First-principles data

## a-Si3N4 with 4.3 NH2/nm² and 4.3 NH/nm², reaction N-H* + HfCp2Cl2 → N-Hf(C5H5)Cl2* + CpH (HfCp2Cl2 = dichlorobis(cyclopentadienyl)hafnium), 1.16 nm² of surface per supercell
rev-vdW-DF2//r2SCAN+rVV10 results
remark: r2SCAN+rVV10 missed its lab check on barriers; a higher saddle may lie on the way; its edge-sharing tetrahedra may be unusually reactive; one patch of a glass that a learned potential made; the slab has a lower form
transition-state energy referenced to the reactants at infinite separation: 0.85 eV

## α-cristobalite SiO2(101) surface with a single-silanol density of 4.9 nm⁻², reaction O-[C3H9Si]* + Ru(EtCp)2 → O-Ru(EtCp)* + [C3H9Si]EtCp (Ru(EtCp)2 = bis(ethylcyclopentadienyl)ruthenium) at a full inhibitor layer of (dimethylamino)trimethylsilane (bound by SiMe3(NMe2) + H* → SiC3H9* + C2H7N; 2.5 per nm²), 1.63 nm² of surface per supercell
rev-vdW-DF2//r2SCAN+rVV10 results
remark: not checked against measurements; from a constrained structure, not a true saddle
transition-state energy referenced to the reactants at infinite separation: 4.61 eV
activation barrier relative to the adsorbed state: 5.16 eV

## bare (110) face of molybdenum, reaction [C5H7O2]* + Mo(NMe2)4 → NMe2* + [C5H7O2]Mo(NMe2)3* (Mo(NMe2)4 = tetrakis(dimethylamido)molybdenum) at a full inhibitor layer of acetylacetone (enol) (bound by Hacac → C5H7O2* + ½ H2; 3.3 per nm²), less one molecule per cell,, 1.54 nm² of surface per supercell
r2SCAN+rVV10 results
remark: not checked against measurements; an unconfirmed saddle; the reference layer relaxed to a lower form
transition-state energy referenced to the reactants at infinite separation: 2.20 eV
activation barrier relative to the adsorbed state: 3.12 eV

## bare (110) face of tungsten, reaction [C4H7O]* + HfCp(NMe2)3 → NMe2* + [C4H7O]Hf(C5H5)(NMe2)2* (HfCp(NMe2)3 = (cyclopentadienyl)tris(dimethylamido)hafnium) at a full inhibitor layer of butanal (bound by butanal → C4H7O* + ½ H2; 4.0 per nm²), 1.48 nm² of surface per supercell
optB88-vdW//r2SCAN+rVV10 results
remark: not checked against measurements; from a constrained structure, not a true saddle
transition-state energy referenced to the reactants at infinite separation: 3.81 eV
activation barrier relative to the adsorbed state: 4.65 eV

## bare Ru(0001), reaction Ru(dmbd)(CO)3 → Ru(dmbd)(CO)2* + CO* (Ru(dmbd)(CO)3 = tricarbonyl(2,3-dimethylbutadiene)ruthenium) at a full inhibitor layer of bis(dimethylamino)dimethylsilane (bound by SiMe2(NMe2)2 → SiC6H17N2* + ½ H2; 1.9 per nm²), less one molecule per cell,, 1.57 nm² cell
r2SCAN+rVV10 results
remark: not checked against measurements
transition-state energy referenced to the reactants at infinite separation: -3.61 eV
activation barrier relative to the adsorbed state: 0.21 eV
reaction energy from the separated reactants to the adsorbed products: -3.82 eV

## amorphous Al2O3 film surface with an areal OH density of 7.2/nm², reaction O-H* + SiH2Cl2 → O-SiH2Cl* + HCl, 1.11 nm² of surface per supercell
rev-vdW-DF2//r2SCAN+rVV10 results
remark: r2SCAN+rVV10 missed its lab check on barriers; one patch of a glass that a learned potential made; other bonds change too; the saddle covers only part of the step; the slab has a lower form
transition-state energy referenced to the reactants at infinite separation: -0.73 eV

## amorphous HfO2 with 6.7 OH per nm², reaction [C4H9S]* + Hf(NMe2)4 → NMe2* + [C4H9S]Hf(NMe2)3 (Hf(NMe2)4 = tetrakis(dimethylamido)hafnium) at a full inhibitor layer of butanethiol (bound by BuSH + OH* → C4H9S* + H2O; 3.3 per nm²), less one molecule per cell,, 1.19 nm² cell
rev-vdW-DF2//r2SCAN+rVV10 results
remark: not checked against measurements; from a constrained structure, not a true saddle; one patch of a glass that a learned potential made; the products lie above the transition state; the top may be a constrained point on the way into the layer
transition-state energy referenced to the reactants at infinite separation: -0.17 eV

## hydrogenated amorphous silicon carbonitride (SiCN:H) with 39% H (modelled as Si36N22C28H54), reaction Si-N + HBr → Si-Br + H-N of one molecule with one Si-N bond, at one 1.76 Å bond picked for a low transition state, with the attacked Si bonded to 1 H, 1 N and 2 C, and the leaving N to 3 Si at angles of 112° and 128° to the bond
r2SCAN+rVV10 results
remark: barely checked against measurements; the glass is a bond-switching model; probably about 0.2 eV too low, to judge by coupled cluster on molecules; a higher saddle may lie on the way
barrier height ΔE‡ relative to the infinitely separated molecule and glass: 0.18 eV

## bare Cu(111), reaction [C4H9S]* + Ru(tmm)(CO)3 → [C4H9S]Ru(tmm)(CO)2* + CO (Ru(tmm)(CO)3 = tricarbonyl(trimethylenemethane)ruthenium) at a full inhibitor layer of diethyl sulfide (bound by Et2S → C4H9S* + ½ H2; 2.7 per nm²), 1.48 nm² cell
r2SCAN+rVV10 results
remark: not checked against measurements; an unconfirmed saddle
transition-state energy referenced to the reactants at infinite separation: 1.23 eV
activation barrier relative to the adsorbed state: 1.62 eV